DFT (PBEsol) gives SnInAg2Sb2 [Cm, monoclinic] (remark: doubtful) a mixing energy relative to AgInSb and AgSnSb in the Ima2 structure of -4.111 meV/atom.